Simulation summary

According to HSE06, zinc at the germanium position (Zn_Ge) in V₆GeSb [Pm3̄, cubic] (1 in 4) has a density of states within about 0.4 eV of the Fermi level of 0.765 states/eV per atom. At the AM05 level, the scandium zirconium nickel silicide Sc₂ZrNi₄Si₄ [Immm, orthorhombic] shows a density of states within about 0.4 eV of the Fermi level of 0.528 states/eV per atom. According to LDA, Mn substituting for Mg in MgSn2 [R32] (1 in 8) (remark: doubtful) has a density of states within about 0.4 eV of the Fermi level of 0.451 states/eV per atom. At the SCAN+rVV10 level, the iron cobalt boride FeCo₂B [Pna2₁, orthorhombic] shows a density of states within about 0.4 eV of the Fermi level of 0.699 states/eV per atom, a spin polarisation near the Fermi level of -59.18 % and a largest spin moment on one atom of 2.573 μB. According to MVS, a neutral palladium-on-rhodium antisite (Pd_Rh) in Y₅Rh₂Pd intermetallic [Fmmm, orthorhombic] (32-atom cell) has a density of states within about 0.4 eV of the Fermi level of 0.822 states/eV per atom. At the rVV10 level, the titanium molybdenum tantalum selenide TiMo₂TaSe₈ [Pmm2, orthorhombic] shows a density of states within about 0.4 eV of the Fermi level of 0.621 states/eV per atom. According to r2SCAN+SOC, a neutral hydrogen interstitial defect (Hᵢ) in HfTi₂C₂N [I4mm, tetragonal] (30-atom cell) has a density of states within about 0.4 eV of the Fermi level of 0.257 states/eV per atom. At the r²SCAN level, zinc at the palladium position (Zn_Pd) (next to 4 Pd and 8 Pt) in IrPt₄Pd₃ intermetallic [C2/m, monoclinic] (1 in 12) shows a density of states within about 0.4 eV of the Fermi level of 1.276 states/eV per atom. At the PBEsol level, vanadium at the iron position (next to 4 Al and 4 Fe) in D03 Fe₃Al (1 in 24) (remark: doubtful) shows a density of states within about 0.4 eV of the Fermi level of 0.997 states/eV per atom, a spin polarisation near the Fermi level of -18.05 %, a net spin moment of the cell of 41.27 μB and a largest spin moment on one atom of 2.339 μB. According to HISS, FeCoPt6 [Fm-3m] has a density of states within about 0.4 eV of the Fermi level of 0.331 states/eV per atom, a spin polarisation near the Fermi level of 11.36 % and a largest spin moment on one atom of 3.842 μB. According to r²SCAN, sulfur at the nitrogen position (S_N) (site 2 of 6) in Hf₄Ti₃CN₆ [R3m, rhombohedral] (16.7% S) has a density of states within about 0.4 eV of the Fermi level of 0.371 states/eV per atom. At the HSE06 level, a neutral In vacancy (next to 4 In and 8 Sc) in Sc2In3 [P4/m] (30-atom cell) shows a density of states within about 0.4 eV of the Fermi level of 0.565 states/eV per atom. According to HSE06, the vanadium sulfide V₅S₈ [C2/m, monoclinic] (remark: doubtful: the cells may be in different spin or electronic states, so their differences needn't come from the stated change) has a density of states within about 0.4 eV of the Fermi level of 0.184 states/eV per atom. According to PBEsol, the lanthanum aluminum oxide La₄Al₂O [I4/mmm, tetragonal] has a density of states within about 0.4 eV of the Fermi level of 0.974 states/eV per atom, a shear modulus (Hill average) of 13.35 GPa, a Young's modulus (Hill average) of 37.11 GPa, an elastic constant C11 of 112.8 GPa, an elastic constant C12 of 33.73 GPa and an elastic constant C13 of 38.45 GPa. According to r²SCAN, arsenic at the selenium position (As_Se) (next to 1 Mo and 2 Ti) in a sheet of titanium molybdenum selenide TiMoSe₄ (4.17% As) has a density of states within about 0.4 eV of the Fermi level of 0.498 states/eV per atom. At the AM05 level, the magnesium hafnium sulfide MgHf₄S₈ [C2/m, monoclinic] shows a density of states within about 0.4 eV of the Fermi level of 0.343 states/eV per atom. At the r²SCAN level, B8 AlAs shows a density of states within about 0.4 eV of the Fermi level of 0.183 states/eV per atom. At the r2SCAN+D3(BJ)-ATM level, N substituting for Se (6-fold site) in Ti3Se4 [P63/m] (1 in 16) (remark: doubtful: the average over energy may be far from the value at the Fermi level itself, and can even change the other way) shows a density of states within about 0.4 eV of the Fermi level of 0.563 states/eV per atom. According to r²SCAN, Pt substituting for Co (8-fold site) in Sc3TaCo4 [P4/mmm] (1 in 16) has a density of states within about 0.4 eV of the Fermi level of 0.441 states/eV per atom, a spin polarisation near the Fermi level of 61.81 %, a net spin moment of the cell of 9.754 μB and a largest spin moment on one atom of 1.361 μB. According to HSE06, a neutral Hf vacancy (site 3 of 3) in Hf5TiN6 [P2/m] (24-atom cell) has a density of states within about 0.4 eV of the Fermi level of 0.236 states/eV per atom. According to AM05, Np4As3P [Im-3m] has a density of states within about 0.4 eV of the Fermi level of 2.497 states/eV per atom, a spin polarisation near the Fermi level of 87.41 % and a largest spin moment on one atom of 3.700 μB. At the r²SCAN level, a neutral boron interstitial defect (Bᵢ) in SrNiGa₃ intermetallic [I4mm, tetragonal] (25-atom cell) shows a density of states within about 0.4 eV of the Fermi level of 0.405 states/eV per atom. According to HSEsol, sulfur at the selenium position (S_Se) in lanthanum platinum selenide La₂PtSe [R3̄m, rhombohedral] (1 in 7) has a density of states within about 0.4 eV of the Fermi level of 0.558 states/eV per atom. According to r²SCAN, Pt₄ZnAu₃ intermetallic [Fmm2, orthorhombic] has a density of states within about 0.4 eV of the Fermi level of 0.698 states/eV per atom, a shear modulus (Hill average) of 38.39 GPa, a Young's modulus (Hill average) of 108.2 GPa, an energy of mixing from PtZn and PtAu in the Pmmn structure of -13.00 meV/atom, a Poisson's ratio (Hill average) of 0.409 and a longitudinal speed of sound in a polycrystal of 3.650 km/s. According to GAM, MnCo2Si [P4/mmm] has a density of states within about 0.4 eV of the Fermi level of 0.505 states/eV per atom and a largest spin moment on one atom of 3.213 μB. Experimentally, MnCo2Si (Heusler, Fm-3m) has an ordered moment of 3.57 μB (for Mn). At the PBEsol level, a neutral zirconium-on-indium antisite (Zr_In) in Zr₈In₂C₃N₃ [P3̄m1, trigonal] (48-atom cell) shows a density of states within about 0.4 eV of the Fermi level of 0.349 states/eV per atom. According to r2SCAN+rVV10, a neutral aluminum-on-nickel antisite (Al_Ni) in TiRuNiAl intermetallic [F4̄3m, cubic] (32-atom cell) has a density of states within about 0.4 eV of the Fermi level of 0.646 states/eV per atom. At the r²SCAN level, a neutral vacancy on the selenium sublattice (V_Se) (5-fold site) in barium magnesium lanthanum selenide Ba₃MgLa₃Se₈ [R3̄m, rhombohedral] (30-atom cell) shows a density of states within about 0.4 eV of the Fermi level of 0.392 states/eV per atom. At the PBEsol level, Ti₄Mo₃ intermetallic [C2/m, monoclinic] shows a density of states within about 0.4 eV of the Fermi level of 1.492 states/eV per atom. According to r²SCAN, In substituting for Sn in CaLa2CSn [P2/m] (1 in 6) has a density of states within about 0.4 eV of the Fermi level of 0.443 states/eV per atom. According to r²SCAN, copper at the manganese position (Cu_Mn) in MgMnSn₄ intermetallic [Fmmm, orthorhombic] (1 in 4) has a density of states within about 0.4 eV of the Fermi level of 0.450 states/eV per atom, a spin polarisation near the Fermi level of -1.67 %, a net spin moment of the cell of 2.555 μB and a largest spin moment on one atom of 3.747 μB. According to r2SCAN+rVV10, Pd₆Ag₅Bi intermetallic [Cmmm, orthorhombic] has a density of states within about 0.4 eV of the Fermi level of 0.305 states/eV per atom.